Fe4Ga4SiGe in C2/m by r²SCAN (remark: not the ground state) → ρ 6.990 g/cm3, average nearest-neighbor distance ⟨d_NN⟩ 2.409 Å, unit-cell parameter a 12.17 Å, unit-cell parameter b 4.091 Å, unit-cell edge length c 7.054 Å, β (conventional cell) 125.3 degrees
BaGa2SiN4 in I-42m by PBEsol (remark: without LO-TO splitting) → highest-frequency Γ mode without LO–TO splitting 802 cm-1
Zn6S5Te in Cm by r²SCAN (remark: without LO-TO splitting) → highest-frequency Γ mode without LO–TO splitting 337 cm-1
Fe2NiSi in F-43m by r²SCAN → lowest zone-center optical phonon frequency (negative if imaginary) 248.0 cm-1
Ag2HgGeTe4 in I-42m by PBEsol → V/N 31 Å³/atom
WZrS2Se2 in P3m1 by GFN1-xTB (tight binding) (remark: doubtful: it relaxed to a cell whose proportions differ from the given one's by over 8%; without LO-TO splitting) → highest-frequency Γ mode without LO–TO splitting 374 cm-1
Mg3ZnO4 in P-6m2, pressure: 3 GPa by LDA → calculated smallest direct gap 2.903 eV
Sr2Mg2SeS3 in Pmm2 by r²SCAN → effective mass of electrons 0.47 m_0
Cd2AlPO2 in Cmc21 by r2SCAN+D3(BJ) → V/N 17 Å³/atom
NbRu5 in P-62m by r2SCAN+rVV10 → N(E) within ~0.2 eV of E_F 0.969 states/eV per atom
SrMgAg5 in I-4m2 by r²SCAN (remark: doubtful) → N(E) within ~0.2 eV of E_F 0.389 states/eV per atom
KInSiGeO6 in C2 by MACE-MPA-0 (machine-learned potential) → B_0 89 GPa
Sn2Pb3Se2Te3 in R3m by SevenNet-l3i5 (machine-learned potential) → E_form -0.4 eV atom⁻¹
Sc2RuAl in P4/mmm, pressure: 1.5 GPa by PBEsol → lowest zone-center optical phonon frequency (negative if imaginary) 165.0 cm-1
CsKLi2Te2 in P-3m1 by PBEsol → static dielectric constant ε_0 9
HfNb2Au in P4/mmm by r²SCAN (remark: doubtful) → average Fermi velocity 3.210 10⁵ m/s
β-HfMo2O8, +1% (001) biaxial strain by PBEsol → lowest zone-center optical phonon frequency (negative if imaginary) 66.12 cm-1, average high-frequency dielectric constant 4.821, n_avg (long-wavelength limit, mean over directions) 2.196
Cd2Zn3O5 in R-3m by HSE06 → calculated energy band gap 1.6 eV; vs experimental value: Cd0.4Zn0.6O (alloy, wurtzite, P63mc): optical gap 2.95 eV (direct, electrodeposited polycrystalline film, optical transmission)
scheelite HfGeO4, (001) plane strained biaxially by +2.4%, remaining dimensions unchanged by HSE06 → calculated energy band gap 5.8 eV
SrNiSi in P4/nmm by BEEF-vdW → E_form -0.5 eV atom⁻¹
Ba3La in Pmm2, on the lattice of Ba3Sr by HSE06 → N(E) within ~0.2 eV of E_F 1.691 states/eV per atom
HfTi2MoN4 in P3m1 by r²SCAN → calculated energy band gap 0.0 eV
Cs2LiAlCl6 in Fm-3m by r²SCAN → E_form -2.1 eV atom⁻¹
Rb2Cd2SnTe4 in C2/m by PBEsol → V/N 35 Å³/atom
CsRbSn2Br6 in R32 by r2SCAN+D3(BJ)-ATM → effective mass of electrons 0.23 m_0
In2GaP3 in P3m1, -1.5% (0001) biaxial strain by PBEsol+D3(BJ) → V/N 23 Å³/atom
chalcopyrite MgGeSb2, pressure: 1.5 GPa by PBEsol → calculated smallest direct gap 0.438 eV
Ba2CuAgCd2S5 in Cm, +1.5% (001) biaxial strain by HSE06 (remark: without LO-TO splitting) → highest-frequency Γ mode without LO–TO splitting 301 cm-1
GaAl2As3 in P3m1, -1% (10-10) biaxial strain by HLE16 → calculated smallest direct gap 1.512 eV
Ca2LaTaO6 in R-3, (0001) plane strained biaxially by +1.6%, remaining dimensions unchanged by PBEsol → lowest zone-center optical phonon frequency (negative if imaginary) 118.2 cm-1, average high-frequency dielectric constant 4.420, n_avg (long-wavelength limit, mean over directions) 2.102, linear birefringence (e-ray index minus o-ray index) -0.007
TiHf2NbC2 in Pm by HISS → N(E) within ~0.2 eV of E_F 0.406 states/eV per atom
InGa3P3As in Amm2, +1% uniaxial strain along [001] by HSE06 (remark: without LO-TO splitting) → highest-frequency Γ mode without LO–TO splitting 364 cm-1